Simulation summary

compound  space group  case  method  remark  magnetic moment per atom [μB/atom]
Ni2 Pt1 Rh1(100) slab  I-4m2  d_slab = 3.6 Å  optB88-vdW  -  0.7
Ag1 Ni1 Pt4(110) slab  P4/mmm  d_slab = 7.8 Å  PBEsol  -  0.2
Co1 Fe6  R-3  -  r²SCAN  -  2.4
FePd4  I4/m  -  r²SCAN  -  0.9
iron(II) niobate (FeNb2O6)  C2/m  (001) face, d_slab = 17.9 Å  LDA+U  -  0.4
Ir3Rh  -  (111) film, about 9 Å thick, with Fe for the outermost Rh  HISS  doubtful  0.6
Ca3 Fe1 O1  Pm-3m  -  r²SCAN  -  0.4
Co1 Ir3 Ru1  -  (001) thin film, about 10 Å thick, orientation given in the ordered crystal's axes, with nickel in place of the outermost iridium  HSEsol  -  1.1
Al3 Mn4  -  (001) thin film, approximately 10 Å thick, {100} in cubic notation, with indium replacing the outermost aluminum  PBEsol  -  0.2
Co1 Cu1 Pt1(110) slab  P4mm  d_slab = 5.7 Å  PBEsol  -  0.7
Co2 Cu1 In6 Ni6  R-3  -  SOGGA11  -  0.3
Fe1 Pd5  -  (010) thin film, thickness ≈ 11 Å, Pt substituted for the outermost Pd  HSE03  -  0.9